First-principles data

| Compound | Space group | Method | Remark | Result |
|---|---|---|---|---|
| terbium iron chromium telluride (Tb3FeCr2Te4) | P4mm | r2SCAN | 4f moments left out; the magnetic order is undecided | magnetic moment per atom 0.25 μB per atom |
| lithium hexafluoroantimonate(11-20) surface | R-3, No. 148 | r2SCAN+rVV10 | - | E<sub>surf</sub> 0.36 J m⁻² |
| ZnNaAs | P4/nmm, No. 129 | r2SCAN | - | relative energy of the half-Heusler phase 145 meV atom⁻¹ |
| In<sub>5</sub>Cs<sub>3</sub>Si<sub>4</sub>O<sub>14</sub> | P-6m2, No. 187 | r2SCANh | - | magnetic moment per atom 0.00 μB per atom |
| Cu<sub>2</sub>Mn<sub>6</sub>MgBa<sub>3</sub>As<sub>6</sub>Te<sub>2</sub> | Imm2, No. 44 | HSE06 | - | calculated lowest direct bandgap 0.33 eV |
| CuAuCdO | Pmma | r2SCAN | - | magnetic moment per atom 0.00 μB per atom |
| Au<sub>4</sub>MgCs<sub>2</sub> | Pnma, No. 62 | r2SCAN | - | enthalpy of formation -0.32 eV atom⁻¹ |
| Zn<sub>4</sub>SbSe<sub>2</sub>Br | I-42m, No. 121 | r2SCAN | - | enthalpy of formation -0.60 eV atom⁻¹ |
| RhSr<sub>3</sub>O<sub>5</sub> | Pcca, No. 54 | r2SCAN | the magnetic order is undecided | magnetic moment per atom 0.11 μB per atom |
| Nb<sub>2</sub>TaSe<sub>5</sub> | Cc, No. 9 | r2SCAN+rVV10 | - | magnetic moment per atom 0.00 μB per atom |
| Ni<sub>8</sub>Mn<sub>7</sub>TaSb<sub>8</sub> | F-43m, No. 216 | r2SCAN | - | enthalpy of formation -0.38 eV atom⁻¹ |
| Be<sub>4</sub>CuN<sub>3</sub> | R-3m, No. 166 | r2SCAN | - | magnetic moment per atom 0.00 μB per atom |
| V<sub>2</sub>Nb<sub>3</sub>TaSe<sub>16</sub>S<sub>2</sub> | Pm, No. 6 | r2SCAN+rVV10 | - | enthalpy of formation -0.75 eV atom⁻¹ |
| Co3Bi | P-1 | r2SCAN+rVV10 | - | V/N 16.6 Å³/atom |
| Ca3RuO5 | P-1 | r2SCAN | - | V/N 13.1 Å³/atom |
| ZnAgBSe<sub>3</sub> | C222<sub>1</sub>, No. 20 | r2SCAN+rVV10 | - | volumetric mass density 5.81 g/cm³; energy above the convex hull of competing phases 50 meV atom⁻¹; energy of cohesion 3.55 eV atom⁻¹ |
| YVO4 | I41/amd | G0W0 from r2SCAN | - | offset of the lowest direct bandgap above the fundamental bandgap in one-shot GW before excitonic corrections 0.00 eV |
| Mn<sub>8</sub>Ni<sub>7</sub>O<sub>24</sub> | P-3, No. 147 | HSE06 | - | calculated bandgap energy 0.00 eV |
| Pd<sub>5</sub>CaC<sub>3</sub> | P-3, No. 147 | r2SCAN | the magnetic order is undecided | magnetic moment per atom 0.04 μB per atom |
| magnesium aluminate | I-42d, No. 122 | r2SCAN | - | calculated lowest direct bandgap 4.83 eV |
| TiSb2 | I4/mcm | r2SCAN+D4 | - | calculated bandgap energy 0.00 eV |
| Ca2SiO4 | Pbam | DD-r2SCANH | - | energy by which the lowest direct gap exceeds the band gap with the DD-r2SCANH functional 0.13 eV |
| AuYGe | P6<sub>3</sub>mc, No. 186 | r2SCAN | - | bulk modulus B<sub>0</sub> 100 GPa |
| SrRuO<sub>5</sub> | C2/m, No. 12 | r2SCAN | - | largest atomic magnetic moment 1.42 μ_B; saturation magnetic polarisation J<sub>s</sub> 0.00 T; energetic preference for ferromagnetism over the lowest-lying alternative ordering -166 meV per magnetic atom |